{"formula": "r-boron nitride", "case": "ultrathin sheet, 1 layer", "xc": "DFT-LDA", "electron effective mass [m0]": 0.92}